Hf3VN4 [Pm-3m, No. 221]
functional: DFT-LDA
remark: not the ground state; doubtful: it includes the strain energy of another functional's geometry
excess enthalpy over a mechanical mixture of Fm-3m HfN and Fm-3m VN: 62.88 meV per atom